{"formula": "scandium and chlorine co-doped monoclinic Hf0.5Zr0.5O2 (P21/c) with cation-site and anion-site dopant fractions of 6.25% and 3.12% respectively", "case": "0 GPa, Hf15Zr15Sc2O62Cl2 quasirandom supercell, single configuration", "xc": "r2SCAN+rVV10", "remark": "not checked against measurements", "shortest edge of the pseudocubic cell [Å]": 5.121, "middle edge of the pseudocubic cell [Å]": 5.243, "longest edge of the pseudocubic cell [Å]": 5.251}
{"formula": "antipolar orthorhombic Hf0.5Zr0.5O2 (Pbca) with 6.25% of the cations replaced by La and 3.12% of the anions by H", "case": "0 GPa, Hf15Zr15La2O62H2 quasirandom supercell, single configuration", "xc": "DFT (PBEsol)", "remark": "not checked against measurements", "shortest edge of the pseudocubic cell [Å]": 5.039, "middle edge of the pseudocubic cell [Å]": 5.094, "longest edge of the pseudocubic cell [Å]": 5.254}
{"formula": "m-phase ZrO2 (P21/c) containing scandium at 6.25% and tungsten at 3.12% of all cations", "case": "0 GPa, Zr29Sc2WO64 quasirandom supercell, single configuration", "xc": "DFT (PBEsol)", "remark": "not checked against measurements", "shortest edge of the pseudocubic cell [Å]": 5.118, "middle edge of the pseudocubic cell [Å]": 5.199, "longest edge of the pseudocubic cell [Å]": 5.288}
{"formula": "Gd-doped tetragonal (P42/nmc) Hf0.75Zr0.25O2 with Gd on 12.5% of cation sites and compensating vacancies on 3.12% of O sites", "case": "0 GPa, Hf21Zr7Gd4O62 quasirandom supercell, single configuration", "xc": "r2SCAN+rVV10", "remark": "not checked against measurements; nearer to cubic than to tetragonal", "shortest edge of the pseudocubic cell [Å]": 5.118, "middle edge of the pseudocubic cell [Å]": 5.125, "longest edge of the pseudocubic cell [Å]": 5.127}
{"formula": "Si/Ce co-doped tetragonal ZrO2 (P42/nmc) with 3.12% Si and 3.12% Ce on the cation sites", "case": "0 GPa, Zr30SiCeO64 quasirandom supercell, single configuration", "xc": "r2SCAN+rVV10", "remark": "not checked against measurements", "shortest edge of the pseudocubic cell [Å]": 5.084, "middle edge of the pseudocubic cell [Å]": 5.088, "longest edge of the pseudocubic cell [Å]": 5.197}
{"formula": "antipolar orthorhombic (Pbca) ZrO2 with Al on 12.5% of the cation sites and compensating vacancies on 3.12% of the O sites, with the dopants clustered on neighbouring sites", "case": "no applied stress or strain, modeled with a Zr28Al4O62 cell", "xc": "r2SCAN meta-GGA", "remark": "not checked against measurements", "shortest edge of the pseudocubic cell [Å]": 5.001, "middle edge of the pseudocubic cell [Å]": 5.030, "longest edge of the pseudocubic cell [Å]": 5.231}
{"formula": "antipolar Pbca-ZrO2 with 3.12% of the host cations replaced by germanium and 3.12% by tin", "case": "0 GPa, Zr30GeSnO64 quasirandom supercell, single configuration", "xc": "DFT-LDA", "remark": "not checked against measurements", "shortest edge of the pseudocubic cell [Å]": 4.982, "middle edge of the pseudocubic cell [Å]": 5.023, "longest edge of the pseudocubic cell [Å]": 5.195}
{"formula": "monoclinic (P21/c) Hf0.5Zr0.5O2 with Ba on 6.25% of the cation sites and compensating vacancies on 3.12% of the O sites", "case": "clamped to the polar phase's (111) plane at 0% biaxial strain, in its own lowest orientation, one quasi-random Hf15Zr15Ba2O62 cell", "xc": "r2SCAN meta-GGA", "remark": "not checked against measurements", "shortest edge of the pseudocubic cell [Å]": 5.147, "middle edge of the pseudocubic cell [Å]": 5.186, "longest edge of the pseudocubic cell [Å]": 5.467}